Simulation summary

[rev-vdW-DF2] LaPtZn [P-6m2]: θ_D^el = 149.2 K
[DFT-PBEsol] CsLi2P [Pmmn, #59]: θ_D^el = 234.5 K
[DFT-PBEsol] RbRhTe2 [P-3m1, #164]: θ_D^el = 213.9 K
[DFT-PBEsol] Ir2InCd [P4/mmm]: θ_D^el = 284.8 K
[WC] Si5Sn [I-4m2, #119]: θ_D^el = 465.2 K
[PET-OMAD-S (machine-learned potential)] CGe3Hf4 [Pm-3m, #221]: θ_D^el = 339.0 K
[DFT-PBEsol] MgAg2SiS4 [P-42m]: θ_D^el = 265.1 K
[DFT-PBEsol] HfTaNbSi6 [P2]: θ_D^el = 566.9 K